Computed values

Within harmonic transition-state theory on r2SCAN+rVV10//rev-vdW-DF2, scission of surface-bound CCHCH(O)CCC into surface-bound CCCCHO and CHC on Ru(10-11) (remark: the same calculation in rev-vdW-DF2 missed its lab check on barriers) is found to have a log10(kf/s⁻¹) at 200 °C of 6.2, a log10(kf/s⁻¹) at 300 °C of 7.5, a log10(kf/s⁻¹) at 400 °C of 8.4 and a common logarithm of the rate constant of the back reaction in s⁻¹ per site, at 300 °C and unit coverages of -0.5.
Within harmonic transition-state theory on r2SCAN+rVV10//rev-vdW-DF2, the reaction MoO2(acac)2* + H* → MoO2(acac)* + Hacac* on Mo(110) precovered with 9.1 H per nm² (1.75 nm² cell, Hacac: acetylacetone (enol), acac: acetylacetonate) (remark: the same calculation in rev-vdW-DF2 missed its lab check on clean surfaces' barriers; the barrier may be too high, as the path starts above the reactants' lowest state; the barrier may be too low, as DFT didn't follow the whole path; a lower path may have been missed; DFT didn't follow the whole path; may be too fast, as any rise to the separated fragments isn't counted) is found to have a log10 of the forward rate constant in s⁻¹ at 200 °C, per site at unit coverages of -12.4, a log10 of the forward rate constant in s⁻¹ at 300 °C, per site at unit coverages of -8.1 and a log10 of the forward rate constant in s⁻¹ at 400 °C, per site at unit coverages of -5.1.